When a Ga atom (bonded to 5 O; 3.41 Å from the defect) at an O vacancy holding one H (charge -1; as H on metal; the missing O was bonded to 1 In, 1 Ga and 1 Zn; nearest metals In at 1.7 Å, Ga at 1.8 Å, Zn at 2.1 Å, Zn at 2.8 Å and Ga at 3.1 Å) in amorphous InGaZnO4 cooled from the melt at 3 K/ps is calculated with DFT (r2SCAN) (remark: not checked against measurements; a learned potential made the glass; metals trap two of the electrons, and in HSE06 such forms are almost never as stable as charge +1; without the cell's charged background, about 0.2 eV higher per unit of positive charge; with the core hole its sign may differ), the initial-state chemical shift of the Ga 1s binding energy from its mean in the defect-free film is -0.18 eV and the initial-state contribution to the Ga 1s binding energy shift, referenced to the same atom with no defect present is -0.26 eV.
When wz-AlN with Zr and compensating vacancies on 6.25% and 2.08% of the cation lattice sites, respectively ((0001) growth plane, -3% biaxial strain, disorder represented by a single quasi-random Al44Zr3N48 supercell) is calculated with DFT (r2SCAN) (remark: not checked against measurements), the ε_⊥(0) relative to c at fixed strain is 8.05 and the clamped static relative permittivity along the c axis is 10.77.
We ran ωB97M-V//ωB97X-D3(BJ) on RhCl⁺ formation from gaseous RhCl2⁺ by neutral loss of Cl (remark: not checked against measurements; a ground state's spin is unsure) and found that its ΔE_diss(0 K) is 1.74 eV.
When the gas-phase dissociative ionization e⁻ + HfF2Cl2 → HfFCl2 + F⁺ + 2 e⁻ is calculated with ωB97M-V//ωB97X-D3(BJ) (remark: not checked against measurements), the E_th (thermochemical, 0 K) is 24.31 eV.
We ran DFT (PBEsol) on polar orthorhombic (Pca21) Hf0.5Zr0.5O2 with Y on 3.12% of the cation sites and Ta on 3.12% of the cation sites (stress-free, one quasi-random Hf15Zr15YTaO64 cell) (remark: not checked against measurements) and found that its Hill bulk modulus, B_H is 211 GPa and its Hill-averaged shear modulus is 107 GPa.
We ran B2GP-PLYP-D3(BJ)//ωB97X-D3(BJ) on the TeBr3 + Br⁻ channel of DEA to gaseous TeBr4 (remark: not checked against measurements) and found that its E_th (thermochemical, 0 K) is -1.41 eV.
When the reaction MoCl5 → MoCl4* + Cl* at a full inhibitor layer of butanoic acid (bound by nPrCOOH + OH* → C4H7O2* + H2O; 4.5 per nm²) on amorphous Al2O3 with 7.2×10¹⁴ OH/cm² (at a gas pressure of 10 Pa, in a 1.11 nm² simulation cell) is calculated with transition-state theory on optB88-vdW//r2SCAN+rVV10 (remark: not checked against measurements; from a constrained structure, not a true saddle; one patch of a glass that a learned potential made; the final products' energy is unknown; the slab has a lower form; with estimated vibrations), the common logarithm of the net per-site reaction rate in s⁻¹ at 250 °C, competition from other reactions ignored is -27.3, the common logarithm of the net per-site reaction rate in s⁻¹ at 400 °C, competition from other reactions ignored is -21.7 and the common logarithm of the net per-site reaction rate in s⁻¹ at 550 °C, competition from other reactions ignored is -18.2.
We ran DFT (r2SCAN) on an O atom (bonded to 2 In and 1 Ga; 3.83 Å from the defect) at an O vacancy (charge +2; the missing O was bonded to 4 In; nearest metals In at 2.2 Å, In at 2.2 Å, In at 2.7 Å, In at 3.4 Å and In at 3.7 Å) in amorphous In-Ga-Zn oxide (In:Ga:Zn = 4:1:1) (remark: such values missed their lab check; a learned potential made the glass; includes a lasting rearrangement of the glass) and found that its ¹⁷O NMR quadrupolar coupling parameter C_Q is 6.43 MHz and its EFG tensor asymmetry is 0.69.
We ran hybrid DFT (HSE06) on a Ge dangling bond (backed by three Ge) near the interface of GeO2 on Ge(001) (1.5 Å into the Ge from interface 2, total charge 0, reaction: Ge-H → bare Ge + H on a nearby anion) (remark: one path at one site in one model; not checked against measurements) and found that its forward energy barrier is 0.68 eV, its back-reaction barrier, E_b,rev is 0.22 eV and its reaction energy, ΔE is 0.46 eV.
We ran B2GP-PLYP-D3(BJ)//ωB97X-D3(BJ) on the CI3 + I⁻ channel of DEA to gaseous CI4 (remark: not checked against measurements) and found that its E_th (thermochemical, 0 K) is -1.25 eV.
We ran DFT (r2SCAN) on Be substituting for Ta in amorphous Ta36Si14N50 (unweighted average over sites) (remark: a learned potential made the glass) and found that its local moment on the Be atom is 0.0 μ_B and its d_min(Be–X), X = any neighbouring atom is 1.65 Å.
We ran HSE06-D3(BJ)//r2SCAN+rVV10 on the reaction O-AlMeCl* + NH3 → O-AlCl(NH2)* + CH4 (co-reactant's ligand exchange; following O-H* + AlMe2Cl → O-AlMeCl* + CH4; the grafted Al is bonded to one O and one OH of the surface) on hydroxylated α-cristobalite SiO2(101) with 4.9 single silanols per nm² (lateral cell area of 1.63 nm²) (remark: r2SCAN+rVV10 missed its lab check on barriers; the saddle covers only part of the step) and found that its activation energy from the adsorbed state is 1.37 eV, its transition state energy with respect to the isolated reactants is 0.08 eV and its backward barrier from the adsorbed products is 1.10 eV.
When oxygen vacancy in amorphous In–Ga–Zn–O (In:Ga:Zn = 3:2:1) (174-atom cell, configuration 7, Fermi energy at the conduction band edge, ½O2 reference) is calculated with HSE06 (relaxed in HSE06) (remark: a learned potential made the glass; not checked against measurements), the E_f + E_m (lowest formation energy, long-range migration barrier), q = +2 is 3.32 eV.
When the reaction Si-O + HF → Si-F + H-O of one molecule with one Si-O bond in amorphous SiOC (9 at.% C, no H, modeled as Si42C10O64) (representative scissile bond of 1.63 Å, attacked Si center 4-fold coordinated by O, departing O 2-fold by Si with a bond angle of 134°) is calculated with PBE0-D3(BJ) on r2SCAN+rVV10 geometries (remark: barely checked against measurements; the glass is a bond-switching model; probably about 0.2 eV too low, to judge by coupled cluster on molecules; the attacked bond doesn't fully break), the saddle-point energy (isolated molecule + pristine glass taken as zero) is 0.89 eV and the activation energy E_a from the lowest-energy pre-reaction state at the bond is 1.14 eV.
When SiH(NMe2)3 adsorbed on bare Cu(111) (undissociated, 1.14 molecules/nm²) is calculated with r2SCAN+rVV10, the total Bader charge summed over the adsorbate atoms, net of nuclear charge is 0.08 e and the adsorbate-induced work function change is -1.38 eV.
When tetragonal (P42/nmc) Hf0.75Zr0.25O2 with uncompensated vacancies on 1.56% of the O sites (stress-free, one quasi-random Hf24Zr8O63 cell) is calculated with DFT (LDA) (remark: the same calculation in r2SCAN+rVV10 missed its lab check), the relative energy with respect to the ferroelectric Pca2_1 phase is 51.3 meV per formula unit.
We ran transition-state theory on r2SCAN+rVV10 on Ir/Mo(110) (single adatom) (remark: this method missed its lab check on barriers) and found that its hop frequency per pathway in the easiest direction at 25 °C is 0.046 s⁻¹, its hop frequency per pathway in the easiest direction at 100 °C is 23 s⁻¹, its hop frequency per pathway in the easiest direction at 250 °C is 27000 s⁻¹ and its hop frequency per pathway in the easiest direction at 400 °C is 1.4e+06 s⁻¹.
We ran DFT (r2SCAN) on an O vacancy with added NH near the interface of amorphous HfO2 on amorphous InGa3Zn2O8 (0.7 Å into the amorphous InGa3Zn2O8 from interface 1) (remark: one site in one model; a nearby site is lower; a lower state of another sort isn't counted; a lower structure may be missing; the passivant doesn't stay bonded at the defect; includes a wider rearrangement of the stack; not checked against measurements) and found that its energy cost of removing the bound NH as a free radical when ε_F lies at the valence band maximum (VBM) of amorphous InGa3Zn2O8 is 4.96 eV and its BE vs. free NH radical (mid-gap E_F in a-InGa3Zn2O8, positive = bound) is 3.25 eV.
We ran DFT (PBEsol) on Zr5InPb3 in P63/mcm (r2SCAN structure) and found that its average carrier speed at the Fermi level is 3.14 ×10⁵ m/s.
We ran transition-state theory on RPBE with PBEsol's prefactor on a single Ru adatom at an A step (with a square microfacet), with Mg in every third site of its edge, of Ru(0001) (remark: the same calculation in r2SCAN+rVV10 missed its lab check on barriers; the adatom is metastable, as it's lower once it enters or rearranges the surface; the added element's arrangement is assumed; the prefactor is assumed, and may be tenfold off) and found that its exchange rate per path for step descent at 25 °C is 5100 s⁻¹, its exchange rate per path for step descent at 100 °C is 300000 s⁻¹, its exchange rate per path for step descent at 250 °C is 3.1e+07 s⁻¹ and its exchange rate per path for step descent at 400 °C is 4.1e+08 s⁻¹.
We ran CCSD(T)//ωB97X-D3(BJ) on the gas-phase ion-pair formation e⁻ + HfEtCl → HfCl⁺ + C2H5⁻ + e⁻ (remark: not checked against measurements; the spin-orbit correction may lower a closed shell slightly too much) and found that its E_th (thermochemical, 0 K) is 10.23 eV.
When ZnO (P63mc) with Si on 2.08% of the Zn sites (8.8×10²⁰ cm⁻³) (periodic array of neutral dopants, at the undoped r2SCAN lattice, no spin-orbit coupling) is calculated with DFT (r2SCAN) (remark: the same calculation in HSE06 missed its lab check), the theoretical ΔE_g (undoped host, same electron density, jellium background) is -0.037 eV, the blue shift of the absorption edge of the undoped host at the same electron concentration in jellium is 1.621 eV, the optical effective mass m*_opt of the dopant-free host with as many extra electrons and a uniform neutralizing background is 0.522 m0 and the unscreened plasma frequency of the undoped host with the same number of electrons in a jellium background is 2.16 eV.
When Ni(iPr-dad)2 adsorbed on Al/Ni-terminated NiAl(110) (iPr-dad: 1,4-diisopropyl-1,4-diazabutadiene) is calculated with optB88-vdW//rev-vdW-DF2 (remark: the same calculation in rev-vdW-DF2 missed its lab check), the ΔE_ads (negative for stable adsorption) is -1.39 eV and the formation energy relative to Ni(s), CH4(g), NH3(g) and H2(g) is 14.02 eV.
When the reaction Cu(dmap)2(g) → Cu(s) + 3 C(s) + CO2(g) + N2(g) + 6 CH4(g) (dmap: 1-dimethylamino-2-propoxide) is calculated with RPBE//rev-vdW-DF2 (remark: this method missed its lab check, putting depositions too far uphill), the electronic energy change of the reaction, ΔE is -5.63 eV, the ΔG at 200 °C with each gas at 1 bar is -11.13 eV, the ΔG at 300 °C with each gas at 1 bar is -12.14 eV and the ΔG at 400 °C with each gas at 1 bar is -13.15 eV.
We ran ωB97M-V without VV10//ωB97X-D3(BJ) on gaseous BMe2(SMe) (name: (methanethiolato)dimethylborane) (remark: not checked against measurements) and found that its rotationally averaged electronic polarisability in the static limit is 11.2 Å³.
When an O vacancy (charge +1; the missing O was bonded to 2 In and 1 Zn; nearest metals In at 2.0 Å, In at 2.1 Å, Zn at 2.3 Å, Zn at 2.9 Å and Ga at 3.6 Å) in amorphous In-Ga-Zn-O (In:Ga:Zn = 2:1:2) is calculated with HSE06 on r2SCAN geometries (remark: not checked against measurements; a learned potential made the glass; it may ionize in a larger cell; this form is never the stable one in HSE06), the rms width of the whole ESR spectrum from In, Ga and H hyperfine coupling is 219.0 mT, the rms EPR linewidth ΔB_rms (whole pattern, In, Ga and H hyperfine structure, top-contributing nucleus left out) is 76.5 mT and the spin-density participation ratio normalised to a cell of about 160 atoms is 0.074.
When Zr(NEtMe)4 adsorbed on bare Co(0001) (undissociated, 0.68 molecules/nm²) is calculated with vdW-DF2 (remark: the same calculation in r2SCAN+rVV10 missed its lab check), the binding energy to the surface (negative if bound) is -1.01 eV.
We ran DFT (PBEsol) on a C dopant on a Ga site in α-gallium sesquioxide (charge state +1, C relaxed off-center) and found that its distance r(C–O) to the 3 nearest O atoms adjacent to C or to its site before relaxation is 1.30 Å, its longitudinal force constant between C and each of the 3 nearest O atoms neighboring it or its starting site is 28.6 eV/Å², its C–O distance (4th to 6th nearest O among the neighbors of C and of its initial site) is 2.87 Å and its k_stretch(C–O) for the 4th–6th closest O to C among those adjacent to it or to its initial site is -0.6 eV/Å².
We ran PBEsol on r2SCAN+rVV10 geometries on ferroelectric t-BaTiO3(001) (P4mm) between (001)-oriented rhodium plates with no voltage across them (16 cation planes thick, ending in TiO2 below and BaO above, fcc Rh strained to fit the film, abrupt single-domain model, polarized toward the top interface) (remark: the same calculation in HSE06 missed its lab check) and found that its n-type SBH (polarization away from the interface) is 0.31 eV, its electron Schottky barrier height with polarization pointing toward the interface is 0.63 eV, its depth of the valence-band maximum below the electrode Fermi level (P away from the interface) is 1.52 eV and its hole barrier height for polarization directed toward the interface is 1.20 eV.
We ran ωB97M-V//ωB97X-D3(BJ) on the gas-phase dissociation Co(NMe2)2⁺ → Co(NMe2) + NMe2⁺ (remark: not checked against measurements; a ground state's spin is unsure; spin-contaminated; the ion is taken intact, though it has a lower isomer) and found that its ΔE_diss(0 K) is 4.83 eV.
When Mg solute atom at an B lattice site, coherent TB on (111), in BAs (boron monoarsenide) in #216 (rotational twin, charge state -1) is calculated with r2SCAN (VASP), the magnesium Bader net charge at the nearest site to the fault plane is 1.5 e, the closest magnesium–arsenic contact at the position nearest the plane of the fault is 2.350 Å, the off-center displacement of Mg at the site closest to the fault plane is 0.04 Å, the QTAIM charge of Mg at a site remote from the fault is 1.5 e, the smallest magnesium–arsenic separation well away from the fault is 2.347 Å and the distance of the Mg atom from its ideal site in the bulk-like region far from the fault is 0.02 Å.
When layered hexagonal phase of Al0.83Sc0.17N with an indium cation fraction of 8.33%, constrained to stay flat (zero external stress, random alloy modelled by one Al36Sc8In4N48 SQS) is calculated with DFT (PBEsol) (remark: not checked against measurements), the ΔE relative to wurtzite is 147.3 meV per formula unit.